First-principles data

low-cristobalite SiO2(101) (single-silanol coverage: 4.9 nm⁻²), band of the C-C stretch of CH bonded to two C and Ru (mixed with the bend of CH bonded to two C and Ru; the higher in wavenumber of 2 such; 2 modes per cell) at the reacting site after the step O-H* + RuCp2 → O-Ru(C5H5)* + CpH, 1.6 nm² surface cell; r2SCAN+rVV10 (remark: the product may have lower forms); mean internuclear distance r of the bonds taking part in the stretch 1.436 Å; bond-parallel Cartesian force constant k∥ between the two bonded atoms 27.5 eV/Å²; assigned motion's contribution to the vibrational band 80 %
aminated monoclinic HfO2(001) with surface densities of 3.8 bridging NH2/nm² and 3.8 bridging OH/nm², band of the antisymmetric C-H stretch of CH3 bonded to Si (6 modes per cell) at the reacting site after the step N-H* + SiMe3(NMe2) → N-SiMe3* + HNMe2, 1.1 nm² surface cell; r2SCAN+rVV10 (remark: the product may have lower forms); mean internuclear distance r of the bonds taking part in the stretch 1.095 Å; bond-parallel Cartesian force constant k∥ between the two bonded atoms 29.9 eV/Å²
hydroxylated α-Al2O3(0001), with 15.3 bridging OH per nm², band of the antisymmetric C-H stretch of CH3 bonded to N (the lower in wavenumber of 2 such; 2 modes per cell) at the reacting site before the step O-H* + O-SiMe2(NMe2)* → (O)2SiMe2* + HNMe2 (earlier: SiMe2(NMe2)2 binds at O-H and loses NMe2 as HNMe2), 1.4 nm² cell; PBEsol; mean internuclear distance r of the bonds taking part in the stretch 1.109 Å
β-Si3N4(0001) with 6.0 NH2 and 6.0 NH per nm², band of the antisymmetric C-H stretch of CH2 bonded to two C (one mode per cell) at the reacting site after the step Ru(chd)(CO)3 → Ru(chd)(CO)2* + CO (chd = 1,3-cyclohexadiene), 1.5 nm² cell; rev-vdW-DF2 (remark: the product may have lower forms); mean internuclear distance r of the bonds taking part in the stretch 1.107 Å
adsorbate-free Ru(0001), band of the symmetric C-H stretch of CH3 bonded to C (2 modes per cell) at the reacting site before the step ZnEt* → Zn* + Et* (earlier: ZnEt2 dissociates at its bond to Et), 1.0 nm² surface cell; PBEsol; mean internuclear distance r of the bonds taking part in the stretch 1.106 Å
otherwise H-covered Si(110), band of the antisymmetric C-H stretch of CH3 bonded to Si (2 modes per cell) at the reacting site after the step SiH3CH3(g) → SiH2CH3* + H* (at two bonded surface atoms (bare Ge and bare Ge)), 1.3 nm² cell; rev-vdW-DF2 (remark: the product may have lower forms); mean internuclear distance r of the bonds taking part in the stretch 1.102 Å
amorphous InGaZnO4 surface with 6.9 OH groups per nm², band of the O-H stretch of weakly hydrogen-bonded OH bonded to two Zn (one mode per cell) at the reacting site before the step O-SiH3* + H2O → O-SiH2(OH)* + H2 (earlier: SiH3(NiPr2) binds at O-H and loses NiPr2 as HNiPr2), 1.2 nm² surface cell; r2SCAN+rVV10 (remark: one small patch, and a learned potential made the glass); mean internuclear distance r of the bonds taking part in the stretch 0.969 Å; bond-parallel Cartesian force constant k∥ between the two bonded atoms 46.9 eV/Å²; hydrogen-to-oxygen distance in the hydrogen bond 2.32 Å
adsorbate-free Ir(111), band of the antisymmetric Pt-C stretch of CH3 bonded to Pt (one mode per cell) at the reacting site after the step Pt(MeCp)Me3 → Pt(MeCp)Me2* + Me*, 1.0 nm² surface cell; PBEsol (remark: other bonds also changed, which the equation doesn't show; the product may have lower forms); mean internuclear distance r of the bonds taking part in the stretch 2.086 Å